{"formula": "ZnEt2 adsorbed on bare In0.5Ga0.5As(110)", "case": "coverage 0.51 per nm², intact", "xc": "r2SCAN+rVV10", "remark": "the alloy is an ordered stand-in", "d_min(Zn_ads-As_surf) [angstrom]": 2.48, "d_min(C_ads-Ga_surf) [angstrom]": 2.14, "largest change in d(Zn–C) from the free to the adsorbed molecule [angstrom]": 0.342, "largest change in d(C–H) from the free to the adsorbed molecule [angstrom]": 0.017}
{"formula": "wurtzite beryllium oxide", "case": "Zn_Be, neutral, 1e20 defects/cm³", "xc": "HSE06 (partly with r2SCAN force constants) + T-matrix and Boltzmann transport", "remark": "the same calculation in r2SCAN missed its lab check", "⟨τ_ph-def⁻¹⟩ at 3 THz (IFC perturbation only) [ns⁻¹]": 0.36, "⟨τ_ph-def⁻¹⟩ at 4 THz (IFC perturbation only) [ns⁻¹]": 1.3, "⟨τ_ph-def⁻¹⟩ at 6 THz (IFC perturbation only) [ns⁻¹]": 11, "⟨τ_ph-def⁻¹⟩ at 8 THz (IFC perturbation only) [ns⁻¹]": 83, "⟨τ_ph-def⁻¹⟩ at 12 THz (IFC perturbation only) [ns⁻¹]": 71, "⟨τ_ph-def⁻¹⟩ at 16 THz (IFC perturbation only) [ns⁻¹]": 45}
{"formula": "a free-standing (011) film of 8 cation layers cut from monoclinic (P21/c) Hf0.5Zr0.5O2", "case": "Hf and Zr in alternate planes, with 4 H2O taken up on each face per 38 Å² cell", "xc": "r2SCAN+rVV10", "remark": "not checked against measurements; some molecules are loosely bound and turn easily; sensitive to the arrangement of H", "mean bond length of oxygen with 3 cation neighbours on the face of higher vacuum level E_vac [angstrom]": 2.09, "mean net atomic charge from Bader analysis for oxygen bonded to 3 cations at the surface with the higher vacuum energy level [e]": -1.31, "avg. bond length of OH bound to 1 cation (higher-E_vac face) [angstrom]": 2.11, "mean q_Bader of OH bound to 1 cation (face with higher E_vac) [e]": -0.69, "average bond length of OH bonded to 2 cations on the surface with the higher vacuum level [angstrom]": 2.12, "mean q_Bader of OH bound to 2 cations (face with higher E_vac) [e]": -0.68}
{"formula": "SrPd2As2", "sg": "I4/mmm", "case": "r2SCAN structure", "xc": "r2SCAN + Boltzmann transport with a constant mean free path", "remark": "this method missed its lab check; a component's sign depends on the scattering that is assumed; the bands' parts of the mean Hall coefficient nearly cancel, so unequal scattering could change even its sign", "normal Hall coefficient at 295 K (low field along a, negative for n-type conduction) [×10⁻¹⁰ m³/C]": -0.101, "initial slope dρ_H/dB of the ordinary Hall resistivity at 295 K for B ∥ c (negative if electron-like) [×10⁻¹⁰ m³/C]": -0.798, "ordinary R_H at 295 K (low-field limit, directional average, negative if electron-like) [×10⁻¹⁰ m³/C]": -0.333}
{"formula": "HF-dosed-and-adsorbed Si(100)(2×1)-H (one H atop each dimer atom, 1.7 HF taken up per nm²)", "case": "reaction HF(g) → HF(surface, split or whole), 1.18 nm² cell", "xc": "HSE06//r2SCAN+rVV10", "remark": "r2SCAN+rVV10 missed its lab check on metals; a rebuilt layer, which a real surface needn't reach", "average reaction energy from zero to this coverage [eV]": -1.14, "average ΔE of reaction over the coverage range from 0.8 per nm² to the present coverage [eV]": -1.32}
{"formula": "3C-silicon carbide", "case": "N_C-V_Si complex, 3C polytype, charge 0, spin 3/2, about C3v symmetry, nucleus: Si with 4 C at 1.84 to 1.90 Å, 1.84 Å from the atom with the most spin, mean of 6 alike", "xc": "HSE06", "remark": "a state with opposed spins is lower; not HSE06's ground state; the isotropic part lacks core polarization", "smallest-magnitude principal value of the ²⁹Si hyperfine tensor [MHz]": 10.7, "median-magnitude eigenvalue of A(²⁹Si) [MHz]": 10.8, "²⁹Si principal hyperfine coupling constant of largest magnitude [MHz]": 11.3}
{"formula": "In₂O₃ with an amorphous structure", "case": "O atom (bonded to 3 In; 3.37 Å from the defect) at an O vacancy holding one H (charge +1; as H on metal; the missing O was bonded to 4 In; nearest metals In at 2.2 Å, In at 2.2 Å, In at 2.4 Å, In at 2.6 Å and In at 3.6 Å)", "xc": "r²SCAN", "remark": "not checked against measurements; a learned potential made the glass; includes a lasting rearrangement of the glass; without the cell's charged background, about 0.2 eV higher per unit of positive charge; with the core hole its sign may differ", "initial-state ΔBE(O 1s) vs. the O mean in the defect-free film [eV]": -0.71, "initial-state chemical shift of the O 1s XPS binding energy from the same atom's defect-free value [eV]": 0.01}
{"formula": "2×1-reconstructed Si(001) with all other surface sites terminated by H", "case": "reaction F* + H* → HF(g) (recombinative desorption) at the two atoms of one dimer (Si-F and Ge-H), 2.36 nm² cell", "xc": "HSE06-D3(BJ)//r2SCAN+rVV10", "remark": "its k-points omit Γ, so the gap may be too wide", "calculated band gap of the thin slab before the reaction step (surface states included) [eV]": 2.40, "E_HOMO (slab, vs. vacuum, before reaction) [eV]": -5.72, "vacuum-aligned lowest empty level of the slab before the surface reaction [eV]": -3.32, "calculated band gap E_g of the thin slab with surface states at the transition-state geometry [eV]": 2.24, "calculated E_LUMO − E_HOMO of the thin slab after the step (surface states counted, any volatile product removed) [eV]": 1.62, "E_HOMO − E_vac of the slab after the reaction step with any gaseous product removed [eV]": -5.46}
{"formula": "hydroxylated m-ZrO₂(1̄11) surface (4.5 bridging OH/nm²)", "case": "reaction O-H* + HfCl4 → O-HfCl3* + HCl at a full inhibitor layer of acetylacetone (enol) (bound by Hacac + OH* → C5H7O2* + H2O; 3.0 per nm²), less one molecule per cell,, 1.33 nm² cell", "xc": "ωB97M-V//r2SCAN+rVV10", "remark": "not checked against measurements; the reference layer relaxed to a lower form", "net reaction energy with reactants and products at infinite separation [eV]": -1.29}
{"formula": "the gas-phase dissociation InF2(OH)⁻ → InF(OH) + F⁻", "xc": "ωB97M-V//ωB97X-D3(BJ)", "remark": "not checked against measurements", "energy change on dissociation at 0 K [eV]": 3.18}
{"formula": "the aqueous cleavage of the Si-O bond of Si(CH3)3-OSi(OH)3 (a cluster model of a silylated oxide or low-k film) by OH⁻ with N(CH3)4⁺", "case": "3 further explicit waters, etchant at 1 mol/L, its parts already together, associative path", "xc": "ωB97M-V/C-PCM//B3LYP-D4", "remark": "this method missed its lab check", "free energy of the pre-reaction complex with respect to the isolated reactants at 25 °C [kJ/mol]": -26.3, "free energy of the Si–O bond-forming transition state TS1 relative to the isolated reactants at 25 °C [kJ/mol]": 61.2, "free energy ΔG of the reaction intermediate referenced to infinitely separated reactants (adduct, 25 °C) [kJ/mol]": 46.7, "G(TS2) − G(separated reactants) for the Si–O bond-breaking step at 25 °C [kJ/mol]": 49.6, "ΔG(separated reactants → product complex) at 25 °C [kJ/mol]": -8.8}
{"formula": "sinoite (disilicon dinitride oxide)", "case": "Al_Si-Hᵢ complex, charge -1, spin 1/2, about C1 symmetry, nucleus: N with 3 Si at 1.71 to 1.74 Å, 2.55 Å from the atom with the most spin", "xc": "HSE06", "remark": "this charge is never the stable one", "¹⁴N Fermi contact hyperfine constant [MHz]": 6.19, "¹⁴N anisotropic hyperfine constant b (A∥ = a + 2b) [MHz]": 1.93, "¹⁴N nuclear quadrupole coupling constant [MHz]": -2.17, "electric field gradient asymmetry parameter": 0.11, "atomic spin population (Voronoi partitioning) [electrons]": 0.031, "l = 0 projected spin population in the atom's PAW sphere [electrons]": 0.002}
{"formula": "Ru(0001) slab with an ordered (2×2) overlayer of O adatoms in threefold hcp positions (¼ monolayer)", "case": "O atom (in ClMoO2; bonded to Mo, and to Ru of the surface) of the adsorbed product of the step MoO2Cl2 → MoO2Cl* + Cl*, coverage 0.99 per nm²", "xc": "r2SCAN+rVV10", "remark": "the product may have lower forms", "oxygen–molybdenum bond length [angstrom]": 1.77, "adsorbate–substrate bond distance d(O–Ru) [angstrom]": 2.13, "height relative to the topmost heavy atom of the surface before adsorption [angstrom]": 0.9}
{"formula": "sellaite (magnesium fluoride)", "case": "Fe_Mg", "xc": "HSE06", "remark": "this method missed its lab check on levels", "emission linewidth at room temperature for electron capture by the +1 charge state [eV]": 0.88}
{"formula": "amorphous Si3N4 with 4.3 NH2 and 4.3 NH per nm²", "case": "reaction NH2* + HCOOH → O2CH* + NH3, 1.16 nm² cell", "xc": "r2SCAN+rVV10", "remark": "its edge-sharing tetrahedra may be unusually reactive; one patch of a glass that a learned potential made; the slab has a lower form", "interatomic distance across the newly formed Si–O bond in the relaxed product [angstrom]": 1.69}
{"formula": "pristine Ag(111)", "case": "ordered monolayer of the carboxylic acid C5H10O2 (R-COOH → RCOO* + ½ H2, R = butyl), 4.63 molecules per nm², 1 per cell", "xc": "rev-vdW-DF2", "remark": "this kind of calculation missed its lab check; such changes were mostly too negative", "overlayer-induced change in work function ΔW [eV]": -0.49}